DFT results

We ran HSE06 hybrid DFT on NiAsTe (P3m1) and found that its computed E_g is 0.00 eV. When Fe2PtPd (P4/mmm) is calculated with GGA-PBEsol, the computed E_g is 0.00 eV. When CsO (Cmce) (uniaxial [010] strain of +0.75%) is calculated with DFT-LDA, the computed E_g is 1.92 eV. We ran revTPSS on Au2B2STe2Se (C2) and found that its computed E_g is 0.65 eV. We ran HSE06 hybrid DFT on LiO8 (C2) (-2.4% biaxial strain in the (001) plane, other dimensions held) and found that its computed E_g is 0.00 eV. We ran HSE06 hybrid DFT on BaSrCd2Zn2 (P-3m1) and found that its computed E_g is 0.00 eV. We ran HSE06 hybrid DFT on WMo2STe3Se2 (Cm) (biaxial ε_∥ = +1.5%, (001) plane) and found that its computed E_g is 1.16 eV. When MnRuPdAl (F-43m) (with the lattice vectors of MnRuNiAl) is calculated with mBEEF, the computed E_g is 0.00 eV. We ran HSE06 hybrid DFT on MoAgNi2 (I-4m2) (on the lattice of MoRuNi2) and found that its computed E_g is 0.00 eV. When ordered CSi1.5Ge2.5 (R3m) is calculated with r2SCAN meta-GGA, the computed E_g is 0.00 eV. When CoNiCu2 (I-4m2) is calculated with GGA-PBEsol, the computed E_g is 0.00 eV. When Zr2TiS3H3Br3 (Cm) is calculated with HSE06+D3, the computed E_g is 2.32 eV. When LaZnP (Cmcm) is calculated with r2SCAN meta-GGA, the computed E_g is 0.00 eV. We ran AK13 on RbYLuF7 (Amm2) and found that its computed E_g is 8.08 eV. We ran r2SCAN+SOC on Cs3F2Br (P-3m1) (with the lattice vectors of Cs3F2Cl) and found that its computed E_g is 4.82 eV. We ran HSE06 hybrid DFT on NbVFe (Imma) (with the lattice vectors of NbMnFe) and found that its computed E_g is 0.00 eV.